Computed values

PBEsol predicts that monoclinic Ge2HfSi3N8 [Pm] has an average distance from Si to its 4 nearest neighbors of 1.781 Å and an average distance from Hf to its 4 nearest neighbors of 1.996 Å.